1. Li2Ni5MnO8 (P4_122, No. 91), element: Li: r2SCAN+U mean binding energy Eb of the Li atoms 3.72 eV, V_avg for 100% Li extraction 3.72 V, Li-induced volumetric strain with respect to the empty framework 1.5 %, E_hull of the fully Li-depleted phase (that phase excluded from the hull) 50 meV/atom, largest strain induced by complete lithium deinsertion 0.6 %
2. Li2V(PO4)F2 (P2_1/c, No. 14), element: Li: r2SCAN+U mean binding energy Eb of the Li atoms 3.95 eV, V_avg for 100% Li extraction 3.95 V, Li-induced volumetric strain with respect to the empty framework 10.1 %, E_hull of the fully Li-depleted phase (that phase excluded from the hull) 45 meV/atom, specific energy as a positive electrode material in lithium cells 1070 Wh/kg
3. LiMnRhO4 (P4_122, No. 91), element: Li: r2SCAN+U mean binding energy Eb of the Li atoms 4.57 eV, V_avg for 100% Li extraction 4.57 V, Li-induced volumetric strain with respect to the empty framework -0.3 %, E_hull of the fully Li-depleted phase (that phase excluded from the hull) 175 meV/atom, largest strain induced by complete lithium deinsertion 0.5 %